α-LiAlO2 (R-3m) ((0001) biaxial strain, ε = +1.5%) was studied in PBEsol, where its direction-averaged hole mass m_h (harmonic mean) equals 1.753 m_e, its strain energy per atom equals 5.020 meV per atom and its direction-averaged in-plane stress σ_ip (positive for tension) equals 6.972 GPa.

W3TeO12 (Pmm2) was studied in r2SCAN (remark: doubtful), where its direction-averaged hole mass m_h (harmonic mean) equals 1.610 m_e.

Within PBE, tetragonal HgInGaTe4 (I-4) ((001) biaxial strain, ε = +2.25%) is found to have a direction-averaged hole mass m_h (harmonic mean) of 0.172 m_e, a strain energy per atom of 2.821 meV per atom and a direction-averaged in-plane stress σ_ip (positive for tension) of 0.548 GPa.

Within PBEsol, CSi5N8 (I-4) (-1.5% uniaxial strain along [001]) (remark: doubtful) is found to have a direction-averaged hole mass m_h (harmonic mean) of 1.465 m_e.